PBE0-D3(BJ)/SMD//B3LYP-D4 gives the aqueous cleavage of the Si-O bond of Si(OSiH3)2(CH3)-OSiH3 (a cluster model of a low-k organosilicate) by water (helped by acetic acid) (1 M etchant, 3 more waters treated explicitly, associative channel) (remark: this method missed its lab check; in ωB97M-V/SMD it lies below a neighboring minimum, so is no barrier from that side) a Gibbs energy of the first transition state relative to the separated reactants (Si-O forms, 25 °C) of 80.7 kJ/mol.
LC-ωPBE-D3(BJ)/SMD//B3LYP-D4 gives the Ge-Ge bond-breaking attack of HF2⁻(aq) on the GeH2(GeH3)-GeH3 cluster model of germanium (adduct-free direct pathway, 1 M etchant, 4 added explicit waters) (remark: this method missed its lab check; no saddle was found, so a constrained structure stands in for it) a Gibbs energy of the first transition state relative to the separated reactants (Ge-F forms and Ge-Ge breaks, 25 °C) of 161.3 kJ/mol.
LC-ωPBE-D3(BJ)/SMD//B3LYP-D4 gives the breaking of the silicon-silicon bond in SiF3-SiH(SiH3)2 (a molecular model of silicon) by the HF2⁻ ion in water (1 M etchant, 3 more waters treated explicitly, associative channel) (remark: this method missed its lab check; in ωB97M-V/SMD it lies below a neighboring minimum, so is no barrier from that side) a Gibbs energy of the first transition state relative to the separated reactants (Si-F forms and H transfer, 25 °C) of 29.7 kJ/mol.
PBE0-D3(BJ)/SMD//B3LYP-D4 predicts that HF2⁻-induced splitting of SiF3-OSiH3 (SiO2 model cluster) at its Si–O bond under aqueous conditions (no extra explicit H2O, [etchant] = 1 M, associative mechanism) (remark: this method missed its lab check; no saddle was found, so a constrained structure stands in for it; with so few waters the separated reactants lie too high, so the etchant seems too reactive) has a Gibbs energy of the first transition state relative to the separated reactants (Si-F forms, 25 °C) of 21.7 kJ/mol.
LC-ωPBE-D3(BJ)/SMD//B3LYP-D4 predicts that SiF3-Si(GeH3)3 as a SiGe cluster model, Si-Si bond oxidized by HO2⁻(aq) (reactants plus 3 explicit H2O, etchant conc. 1 M, multistep oxidative route) (remark: this method missed its lab check; no saddle was found, so a constrained structure stands in for it) has a Gibbs energy of the first transition state relative to the separated reactants (Si-O forms, 25 °C) of 30.9 kJ/mol.
DLPNO-CCSD(T)/CBS//B3LYP-D4 plus ωB97M-V/SMD solvation predicts that the aqueous cleavage of the Si-H bond of SiH(SiH3)(OH)-H (a cluster model of silicon) by water (3 further explicit waters, in pure water, associative path) (remark: this method missed its lab check; in ωB97M-V/SMD it lies below a neighboring minimum, so is no barrier from that side) has a Gibbs energy of the first transition state relative to the separated reactants (Si-O forms and 2 H transfers, 25 °C) of 103.5 kJ/mol.
ωB97M-V/C-PCM//B3LYP-D4 gives HO2⁻ attack on the Ta-N bond of TaO(OH)2-NHTaO(OH)2 in water, with the O-O bond of HO2⁻ kept intact (cluster model of an oxidised Ta nitride surface) (extra explicit waters: 3, etchant: 1 M, path: new group binds to the metal first) (remark: this method missed its lab check; includes the metal's uptake of water; the metal may hold too few waters; forms with a further bridge, which can be much lower, were left out) a Gibbs energy of the first transition state relative to the separated reactants (Ta-O forms, 25 °C) of -181.5 kJ/mol, a Gibbs energy of the first intermediate relative to the separated reactants (with the bond whole and a new group other than water on the metal, 25 °C) of -219.7 kJ/mol, a Gibbs energy of the second transition state relative to the separated reactants (H transfer, 25 °C) of -206.0 kJ/mol, a Gibbs energy of the second intermediate relative to the separated reactants (with the bond whole and a new group other than water on the metal, 25 °C) of -251.3 kJ/mol and a Gibbs energy of the third intermediate relative to the separated reactants (with the bond whole and a new group other than water on the metal, 25 °C) of -258.5 kJ/mol.
LC-ωPBE-D3(BJ)/SMD//B3LYP-D4 gives the wet-chemical step in which aqueous HF2⁻ breaks the Si-Br bond on post-halogen-etch silicon (modeled as the cluster Si(SiH3)3-Br) (1 M etchant, 3 more waters treated explicitly, associative channel) (remark: this method missed its lab check; no saddle was found, so a constrained structure stands in for it) a Gibbs energy of the first transition state relative to the separated reactants (Si-F forms, 25 °C) of 25.2 kJ/mol and a Gibbs energy of the second transition state relative to the separated reactants (Si-Br breaks, 25 °C) of -11.5 kJ/mol.
ωB97M-V/SMD//B3LYP-D4 gives the silicon nitride wet-etch step in which H2O cleaves the Si-N bond of the model cluster SiF3-NHSiH3 in aqueous solution (model with 6 extra explicit waters, reacting associatively in pure water) (remark: this method missed its lab check; in ωB97M-V/SMD it lies below a neighboring minimum, so is no barrier from that side; the vibrations don't confirm a saddle) a Gibbs energy of the first transition state relative to the separated reactants (Si-O forms and H transfer, 25 °C) of 25.3 kJ/mol.
ωB97M-V/C-PCM//B3LYP-D4 gives the aqueous cleavage of the Si-C bond of SiF3-C≡CH (a cluster model of a low-k film, as made or after a plasma) by OH⁻ (3 further explicit waters, etchant at 1 mol/L, associative path) (remark: this method missed its lab check; no saddle was found, so a constrained structure stands in for it) a Gibbs energy of the first transition state relative to the separated reactants (Si-O forms and H transfer, 25 °C) of 42.0 kJ/mol.
r²SCAN-D4/SMD//B3LYP-D4 predicts that the Si-Si bond of the silicon cluster model SiH3-SiH3 undergoing oxidation by HO2⁻ in aqueous solution (etchant 1 mol dm⁻³, 1 additional explicit solvent water, stepwise oxidation) (remark: this method missed its lab check; in ωB97M-V/SMD it lies below a neighboring minimum, so is no barrier from that side; with so few waters the separated reactants lie too high, so the etchant seems too reactive) has a Gibbs energy of the first transition state relative to the separated reactants (Si-O forms, 25 °C) of 23.7 kJ/mol.
LC-ωPBE-D3(BJ)/SMD//B3LYP-D4 predicts that Si–Si bond oxidation in Si(SiH3)(OH)2-SiH3 (Si cluster model) by aqueous HO2⁻ (etchant 1 mol dm⁻³, 1 additional explicit solvent water, stepwise oxidation) (remark: this method missed its lab check; no saddle was found, so a constrained structure stands in for it; with so few waters the separated reactants lie too high, so the etchant seems too reactive) has a Gibbs energy of the first transition state relative to the separated reactants (Si-O forms, 25 °C) of 19.2 kJ/mol.
ωB97M-V/C-PCM//B3LYP-D4 predicts that the reaction in water in which H2SO5 oxidizes the Si–H bond of Si(SiH3)F2–H (a molecular model of silicon) (3 additional explicit water molecules, 1 M preassociated etchant, stepwise oxidation) (remark: this method missed its lab check; in ωB97M-V/SMD it lies below a neighboring minimum, so is no barrier from that side) has a Gibbs energy of the first transition state relative to the separated reactants (Si-O forms and H transfer, 25 °C) of 67.6 kJ/mol.
ωB97M-V/C-PCM//B3LYP-D4 predicts that Ge-O bond breaking by F⁻(aq) in SiGe modeled as a GeH(SiH3)2-OH cluster (1 M etchant, 3 more waters treated explicitly, associative channel) (remark: this method missed its lab check; no saddle was found, so a constrained structure stands in for it) has a Gibbs energy of the first transition state relative to the separated reactants (Ge-F forms, 25 °C) of 56.1 kJ/mol.
LC-ωPBE-D3(BJ)/SMD//B3LYP-D4 predicts that the aqueous cleavage of the Si-N bond of Si(NH2)F2-NHSiH3 (a cluster model of silicon nitride) by F⁻ with NH4⁺ (3 further explicit waters, etchant at 1 mol/L, its parts already together, associative path) (remark: this method missed its lab check; the vibrations don't confirm a saddle) has a Gibbs energy of the first transition state relative to the separated reactants (Si-F forms, 25 °C) of 29.7 kJ/mol.
ωB97M-V/SMD//B3LYP-D4 gives aqueous-phase scission of the indium–arsenic bond in In(OH)2(H2O)-AsH2 (a molecular model for InAs) by H2SO4 (3 additional explicit water molecules, 1 M preassociated etchant, incoming ligand binds to the metal first) (remark: this method missed its lab check; the vibrations don't confirm a saddle; includes the metal's uptake of water; the metal may hold too few waters) a Gibbs energy of the first transition state relative to the separated reactants (In-O forms, 25 °C) of -71.8 kJ/mol.
ωB97M-V/C-PCM//B3LYP-D4 gives the aqueous cleavage of the Ge-O bond of Ge(OH)-OGeOH (a cluster model of GeO) by F⁻ (3 further explicit waters, etchant at 1 mol/L, associative path) (remark: this method missed its lab check; no saddle was found, so a constrained structure stands in for it; in ωB97M-V/SMD it lies below a neighboring minimum, so is no barrier from that side) a Gibbs energy of the first transition state relative to the separated reactants (Ge-O forms, 25 °C) of 21.4 kJ/mol.
ωB97M-V/C-PCM//B3LYP-D4 predicts that the oxidation of the Ge–Si bond in SiGe (modeled by the cluster Ge(OH)3-SiH3) by H2O2 combined with HCl in aqueous solution (3 additional explicit water molecules, 1 M preassociated etchant, stepwise oxidation) (remark: this method missed its lab check; no saddle was found, so a constrained structure stands in for it) has a Gibbs energy of the first transition state relative to the separated reactants (Si-O forms, Ge-Si breaks and H transfer, 25 °C) of 27.2 kJ/mol and a Gibbs energy of the third transition state relative to the separated reactants (Si-O breaks, 25 °C) of -14.7 kJ/mol.
r²SCAN-D4/SMD//B3LYP-D4 predicts that Si–Si bond oxidation in Si(SiH3)F2-SiH3 (Si cluster model) by aqueous HO2⁻ (reactants plus 2 explicit H2O, etchant conc. 1 M, multistep oxidative route) (remark: this method missed its lab check; in ωB97M-V/SMD it lies below a neighboring minimum, so is no barrier from that side) has a Gibbs energy of the first transition state relative to the separated reactants (Si-O forms, 25 °C) of 18.1 kJ/mol.
ωB97M-V/C-PCM//B3LYP-D4 predicts that the aqueous cleavage of the Ge-O bond of GeH(GeH3)2-OH (a cluster model of germanium) by acid hydrolysis with H3O⁺ (1 M etchant, 3 more waters treated explicitly, associative channel) (remark: this method missed its lab check; no saddle was found, so a constrained structure stands in for it) has a Gibbs energy of the first transition state relative to the separated reactants (Ge-O forms, 25 °C) of 36.9 kJ/mol and a Gibbs energy of the second transition state relative to the separated reactants (Ge-O breaks, 25 °C) of 48.3 kJ/mol.
LC-ωPBE-D3(BJ)/SMD//B3LYP-D4 gives the Ge–O cleavage reaction GeF3–OSi(OH)3 + H2O2 in water (germanium silicate cluster model, O–O bond unbroken) (1 M etchant, 3 more waters treated explicitly, associative channel) (remark: this method missed its lab check; no saddle was found, so a constrained structure stands in for it) a Gibbs energy of the first transition state relative to the separated reactants (Ge-O forms, 25 °C) of 20.8 kJ/mol.
ωB97M-V/C-PCM//B3LYP-D4 predicts that the Ge–Ge bond-breaking reaction between water and GeH(GeH3)2-GeH3 (a cluster representing germanium) under aqueous conditions with H3PO4 as the assisting species (adduct-free direct pathway, 1 M etchant, 3 added explicit waters) (remark: this method missed its lab check; no saddle was found, so a constrained structure stands in for it) has a Gibbs energy of the first transition state relative to the separated reactants (Ge-O forms and Ge-Ge breaks, 25 °C) of 207.4 kJ/mol.
r²SCAN-D4/SMD//B3LYP-D4 predicts that OH⁻/N(CH3)4⁺ etching of the Ge-H bond of GeH3-H in water (with 3 extra water molecules treated explicitly, 1 mol L⁻¹ preassembled etchant, via an associative pathway) (remark: this method missed its lab check; the vibrations don't confirm a saddle) has a Gibbs energy of the first transition state relative to the separated reactants (Ge-O forms, 25 °C) of 106.9 kJ/mol.
ωB97M-V/C-PCM//B3LYP-D4 predicts that the aqueous oxidation of the Ge-Ge bond of Ge(OGeH3)2(GeH3)-GeH3 (a cluster model of germanium under its native oxide) by H2O2 (reactants plus 3 explicit H2O, etchant conc. 1 M, multistep oxidative route) (remark: this method missed its lab check; in ωB97M-V/SMD it lies below a neighboring minimum, so is no barrier from that side) has a Gibbs energy of the first transition state relative to the separated reactants (Ge-O forms and 2 H transfers, 25 °C) of 90.4 kJ/mol.